alumotantite (AlTaO₄) was studied in r²SCAN+rVV10, where its work of adhesion to Ag(001) (r2SCAN+rVV10) equals 0.78 J/m^2, its Ag(001) interface energy σ_int from r2SCAN+rVV10 equals 2.13 J/m^2 and its W_ad/W_coh with Ag(001) (r²SCAN+rVV10) equals 0.30.
face-centered cubic Au(111) grown on orthorhombic AlGaN₂(010) [wurtzite (10-10)] was studied in r²SCAN+rVV10, where its minimum distance across the interface d_min equals 2.18 Å and its interface dipole (ID) equals 0.540 eV.